DFT results

When the gas-phase dissociation Sn(CH2Ph)Cl3 → Sn(CH2Ph)Cl2 + Cl is calculated with PBE0-D3(BJ)//ωB97X-D3(BJ) (remark: not checked against measurements), the bond dissociation energy at 0 K is 3.57 eV.